Simulation summary

Q: What does r2SCAN+rVV10 give for an F atom (bonded to In of the surface) of the adsorbed product of the step WF6 → WF5* + F* on clean InAs(110) (surface coverage 0.64 nm⁻²) (remark: the product may have lower forms)?
A: The bond length F-In (to the surface) is 1.98 Å and the height above the adsorbate-free surface's top heavy atom is 1.2 Å.